| compound | space group | method | result |
|---|---|---|---|
| monoclinic BiNaO2 | C2/c, #15 | HSE06 | calculated Eg^dir 2.00 eV; calculated fundamental gap including spin–orbit effects 2.04 eV |
| monoclinic ZnHg2Se3 | Cc, #9 | r²SCANh | calculated Eg^dir 0.54 eV; calculated density 7.26 g/cm^3; decomposition energy (negative if stable) 8 meV/atom |
| tetragonal SnMgCu2Te4 | I-42m, #121 | HSE06 | calculated Eg^dir 0.89 eV |
| orthorhombic Ta3GaO9 | Pmma, #51 | HSE06 | calculated Eg^dir 4.40 eV; calculated density 7.98 g/cm^3; decomposition energy (negative if stable) 99 meV/atom |